Ag₃Sb (P6̄m2), -1% biaxial strain in the (0001) plane by DFT (PBEsol) → ΔE vs. the undeformed cell 1.719 meV atom⁻¹, average of the two in-plane principal stresses (tension taken as positive) -1.512 GPa
PdNi (P-6m2), +0.75% biaxial strain in the (10-10) plane by MEAM (force field) → ΔE vs. the undeformed cell 1.306 meV atom⁻¹, average of the two in-plane principal stresses (tension taken as positive) 2.084 GPa
NiGe2 (Cmce), -2% biaxial strain in the (001) plane by vdW-DF-cx (remark: doubtful) → ΔE vs. the undeformed cell 9.793 meV atom⁻¹
Mg₂TiSiO₆ (R3), +1% uniaxial strain along [0001] by DFT (PBEsol) (remark: doubtful: it includes the strain energy of another functional's geometry) → ΔE vs. the undeformed cell 2.159 meV atom⁻¹
SnSi5 (P21/m), -1% biaxial strain in the (001) plane by PET-MAD-S 1.6 (machine-learned potential) → ΔE vs. the undeformed cell 2.301 meV atom⁻¹, average of the two in-plane principal stresses (tension taken as positive) -1.660 GPa
SnGeSi₁₀ (Cm), -3% biaxial strain in the (100) plane by MACE-MPA-0 (machine-learned potential) → ΔE vs. the undeformed cell 22.15 meV atom⁻¹, average of the two in-plane principal stresses (tension taken as positive) -5.517 GPa
PdCo₅ (P6̄m2), +2.4% biaxial strain in the (11-20) plane, other dimensions held by PET-OMat-S (machine-learned potential) → ΔE vs. the undeformed cell 16.73 meV atom⁻¹, average of the two in-plane principal stresses (tension taken as positive) 9.117 GPa
GaAl2PAs2 (P3m1), +1.5% uniaxial strain along [0001] by PET-MAD-S 1.6 (machine-learned potential) → ΔE vs. the undeformed cell 1.959 meV atom⁻¹, uniaxial normal stress (compression negative) 1.933 GPa
Pb₂SeS (P4/mmm), +1.6% uniaxial strain along [001] by CHGNet 0.3.0 (machine-learned potential) → ΔE vs. the undeformed cell 0.269 meV atom⁻¹, uniaxial normal stress (compression negative) 0.152 GPa
akimotoite (MgSiO3) (R-3), +1.5% biaxial strain in the (0001) plane by DFT (r2SCAN) → ΔE vs. the undeformed cell 6.609 meV atom⁻¹, average of the two in-plane principal stresses (tension taken as positive) 8.392 GPa
Co₃Cu₃Sn₂ (Pmm2), -2.25% uniaxial strain along [010] by MACE-MPA-0 (machine-learned potential) → ΔE vs. the undeformed cell 2.790 meV atom⁻¹, uniaxial normal stress (compression negative) -3.046 GPa
Fe₃PtNi₃ (R3m), +1.2% biaxial strain in the (0001) plane by DFT (PBE) (remark: doubtful) → ΔE vs. the undeformed cell 3.707 meV atom⁻¹
SnSiO₄ (Cmmm), +2.4% biaxial strain in the (010) plane by DFT (PBEsol) → ΔE vs. the undeformed cell 23.68 meV atom⁻¹, average of the two in-plane principal stresses (tension taken as positive) 15.36 GPa
In₄SbP₃ (P4̄3m), +1.5% biaxial strain in the (001) plane by DFT (PBEsol) → ΔE vs. the undeformed cell 2.859 meV atom⁻¹, average of the two in-plane principal stresses (tension taken as positive) 1.114 GPa
InGaAl₂N₄ (Pm), -1.2% biaxial strain in the (010) plane by PET-MAD-S 1.6 (machine-learned potential) → ΔE vs. the undeformed cell 3.942 meV atom⁻¹, average of the two in-plane principal stresses (tension taken as positive) -4.481 GPa
monoclinic CoGe (C2/m), +1.5% shear strain between [010] and [100] by MACE-MPA-0 (machine-learned potential) → ΔE vs. the undeformed cell 0.857 meV atom⁻¹, shear stress τ 1.384 GPa
Cs2LiBiBr6 (Fm-3m), +1% uniaxial strain along [111], other dimensions held by MACE-MPA-0 (machine-learned potential) → ΔE vs. the undeformed cell 0.287 meV atom⁻¹, uniaxial normal stress (compression negative) 0.247 GPa
HfTi₃O₈ (C222), +2.25% uniaxial strain along [100] by GFN1-xTB (tight binding) → ΔE vs. the undeformed cell 2.690 meV atom⁻¹, uniaxial normal stress (compression negative) 3.582 GPa
AlBN₂ (R3m), +2% biaxial strain in the (0001) plane by DFT (r2SCAN) → ΔE vs. the undeformed cell 11.16 meV atom⁻¹, average of the two in-plane principal stresses (tension taken as positive) 11.01 GPa
PdAuAg6 (P4/mmm), -3% uniaxial strain along [001] by SevenNet-0 (machine-learned potential) → ΔE vs. the undeformed cell 1.511 meV atom⁻¹, uniaxial normal stress (compression negative) -0.851 GPa
Al₃B₅C (Amm2), +1.5% biaxial strain in the (001) plane by PET-OMAD-S (machine-learned potential) → ΔE vs. the undeformed cell 5.148 meV atom⁻¹, average of the two in-plane principal stresses (tension taken as positive) 6.302 GPa
BaSrTi₂O₆ (Fm3̄m), -4.5% biaxial strain in the (001) plane by rigid-ion Morse (force field) → ΔE vs. the undeformed cell 42.49 meV atom⁻¹, average of the two in-plane principal stresses (tension taken as positive) -13.10 GPa
Zn₆STe₅ (Cm), -1% biaxial strain in the (010) plane by Stillinger-Weber (force field) → ΔE vs. the undeformed cell 1.737 meV atom⁻¹, average of the two in-plane principal stresses (tension taken as positive) -1.047 GPa
ReO3-type WO₃, +1.5% biaxial strain in the (110) plane, other dimensions held by rVV10 → ΔE vs. the undeformed cell 8.995 meV atom⁻¹, average of the two in-plane principal stresses (tension taken as positive) 7.525 GPa